Computed values

## Al$_7$BN$_8$ (space group Cm, #8), $\mathrm{K_{i}}$, alloy with ordered site occupancies
DFT-HSE06 results
remark: the guest may have taken a host atom's site; this charge state isn't settled
nearest-neighbour distance d$_{NN}$ of K (neighbour: N), charge -1: 2.39 angstrom
nearest-neighbour distance d$_{NN}$ of K (neighbour: N), charge -3: 2.38 angstrom